BH3 adsorbed on Rh(211) with an Cl precoverage of 5.6 nm⁻², slab area 1.07 × 10⁻¹⁴ cm² per cell by optB88-vdW//rev-vdW-DF2 (remark: the same calculation in rev-vdW-DF2 missed its lab check on clean surfaces) → adsorption energy (negative if bound) -1.56 eV, change in adsorption energy from the clean surface (positive if weaker) 0.96 eV